orthorhombic AgAsS [Pnma, no. 62], n-type carriers | r2SCAN with spin–orbit coupling (remark: The undoped crystal's own electrons and holes change the coefficient by 10 μV/K or more up to 10¹⁹ per cm³ at 300 K, up to 10¹⁹ at 600 K and up to 10²⁰ at 900 K, and the second set's often at heavier doping and lower temperature too. Those values hang on the gap, and on giving electrons and holes the same relaxation time. r2SCAN usually makes a gap too narrow. HSE06 gives these bands a gap of 0.60 eV) | peak thermoelectric power factor per relaxation time at 300 K for a thermopower magnitude of 100 μV/K or more 11 ×10¹⁰ W/(m K² s)
Pb2TiO4 [Pnma], holes | r2SCAN with spin–orbit coupling | maximum S²σ/τ at 300 K 10 ×10¹⁰ W/(m K² s) | maximum S²σ/τ at 600 K 21 ×10¹⁰ W/(m K² s) | maximum S²σ/τ at 900 K 31 ×10¹⁰ W/(m K² s)
orthorhombic MgSeO3 [Pnma, no. 62], n-type carriers | HSE06 with spin–orbit coupling | maximum S²σ/τ at 300 K 13 ×10¹⁰ W/(m K² s) | maximum S²σ/τ at 600 K 31 ×10¹⁰ W/(m K² s) | maximum S²σ/τ at 900 K 45 ×10¹⁰ W/(m K² s)
monoclinic NaAlP2O7 [P21/c, no. 14], n-type carriers | r2SCAN with spin–orbit coupling | maximum S²σ/τ at 300 K 3.0 ×10¹⁰ W/(m K² s) | maximum S²σ/τ at 600 K 8.2 ×10¹⁰ W/(m K² s) | maximum S²σ/τ at 900 K 15 ×10¹⁰ W/(m K² s)